With GGA-PBEsol, we obtain for tetragonal (P42/nmc) HfO2 with Ca on 9.38% of the cation sites and compensating vacancies on 4.69% of the O sites (stress-free, one quasi-random Hf29Ca3O61 cell) (remark: the same calculation in r2SCAN+rVV10 missed its lab check; the tetragonal cell is distorted, and is tetragonal only on average; the cell is held, and may deform if free; nearer to cubic than to tetragonal) an average low-frequency dielectric constant at constant strain of 25.1, a lowest principal static dielectric constant at constant strain of 21.6, an intermediate principal value of the clamped static dielectric tensor of 25.6 and a highest principal static relative permittivity at constant strain of 27.9. With HISS, we obtain for a Si dangling bond (backed by two N and one O) with P in place of the Si near the interface of Si4O5N2 on Si(001) (1.9 Å into the amorphous Si4O5N2 from interface 1) (remark: one site in one model; shallow levels aren't counted) an equilibrium charge state for any Fermi level position in the Si gap of 0.00 e. Calculations on monoclinic ZrO2 of space group P21/c doped with La at a 12.5% cation-site fraction and F at a 6.25% anion-site fraction (stress-free, one quasi-random Zr28La4O60F4 cell) with r2SCAN+rVV10 yield an ECN of La of 6.8, a mean bond length around La of 2.386 angstrom, an ECN of Zr of 6.6, a mean bond length around Zr of 2.145 angstrom, an ECN of O of 3.3 and a mean bond length around O of 2.157 angstrom. With r²SCAN, we obtain for a-In2O3 with interstitial O (at a site where it rests at charge 0 as a peroxide ion, with O bonded to In at 2.20 Å, In at 2.49 Å, In at 2.58 Å, In at 2.65 Å, and O bonded to In at 2.21 Å, In at 2.27 Å, In at 2.31 Å, Fermi level at the conduction band minimum, against ½O2) (remark: a learned potential made the glass; not checked against measurements, and a related check on crystals missed; one site in one model) a formation energy in charge state 0 of 0.67 eV and a formation energy in charge state -2 of 0.76 eV. With GGA-PBEsol, we obtain for a single Cu adatom on one layer of pseudomorphic Rh on Ir(111) (remark: not checked against measurements; the added element's arrangement is assumed) an Ea for hopping along the fast-diffusion direction of 0.130 eV. Calculations on ScPdSn (P-62c) (r2SCAN structure) with HSE06 + Boltzmann transport with a constant mean free path (remark: the same calculation in r2SCAN missed its lab check; a component's sign depends on the scattering that is assumed; so anisotropic that a polycrystal's value can lie far from the mean) yield an ordinary Hall coefficient R0 at 295 K in a weak field parallel to a (negative for electron-like carriers) of -0.895 ×10⁻¹⁰ m³/C, an ordinary Hall coefficient R0 in the low-field limit (T = 295 K, H ∥ c, negative for electrons) of -1.47 ×10⁻¹⁰ m³/C and a direction-averaged initial slope dρ_H/dB of the ordinary Hall resistivity at 295 K (negative if electron-like) of -1.09 ×10⁻¹⁰ m³/C. With r2SCAN-D4//ωB97X-D3(BJ), we obtain for the gas-phase dissociative ionization e⁻ + CoCp(CNMe) → Co(CNMe) + Cp⁺ + 2 e⁻ (CNMe: methyl isocyanide) (remark: not checked against measurements) a minimum energy thermochemically required for the reaction at 0 K of 12.05 eV. With DFT-LDA, we obtain for non-polar orthorhombic HfO2 (space group Pbcn) doped with 18.8 cat.% Ti (stress-free, one quasi-random Hf26Ti6O64 cell) (remark: not checked against measurements) a calculated bandgap (counting any defect levels) of 3.34 eV. Calculations on an O atom (bonded to 1 In and 2 Ga; 2.64 Å from the defect) at an O vacancy holding one H (charge +1; as H on metal; the missing O was bonded to 2 In and 1 Ga; nearest metals Ga at 2.0 Å, In at 2.1 Å, In at 2.7 Å, Ga at 3.0 Å and Zn at 3.3 Å) in reduced-density amorphous InGaZnO4 (ρ = 5.53 g cm⁻³) with r²SCAN (remark: such values missed their lab check; a learned potential made the glass) yield a C_Q(¹⁷O) of 5.14 MHz and an EFG asymmetry parameter η of 0.12. Calculations on bis(tert-butylimido)bis(dimethylamido)molybdenum adsorbed on a full inhibitor layer of butylphosphonic acid (bound by BuPO3H2 → PC4H10O3* + ½ H2; 5.6 per nm²) on clean TiN(100) (1.78 nm² cell) with rev-vdW-DF2//r2SCAN+rVV10 (remark: not checked against measurements; its electronic state is in doubt) yield an adsorption energy for molecular (undissociated) adsorption, negative if favorable of -0.51 eV. Calculations on the reaction GaH(g) + NH2* → NH(GaH2)* (insertion in a surface bond) at a surface Al atom on otherwise H-terminated AlN(0001) (H on three top atoms in four, a neighbouring Al bears H, 1.00 nm² cell) with r2SCAN+rVV10 (remark: the surface rearranged as it relaxed) yield a ZPE(TS) − ZPE(adsorbed state) of -0.18 eV, a zero-point vibrational energy (ZPVE) correction to the TS energy, relative to the separated reactants of -0.07 eV, a zero-point correction to E_ads before reaction of 0.11 eV and a ΔZPE of reaction (separated reactants → product) of 0.00 eV. Calculations on O-site N in amorphous In-Ga mixed oxide ([In]:[Ga] = 1:5) (at an O site originally bonded to Ga at 1.83 Å, Ga at 1.85 Å, In at 2.13 Å) with r²SCAN (remark: a learned potential made the glass; not checked against measurements, and a related check on crystals missed; a single hole may be bound too weakly; one site in one model) yield a (+/0) thermodynamic transition level below the conduction band edge of 1.55 eV, a (0/−) thermodynamic transition level below the conduction band edge of 0.73 eV, a (+/0) thermodynamic transition level above the valence band edge of 0.60 eV and a (0/−) thermodynamic transition level above the valence band edge of 1.42 eV.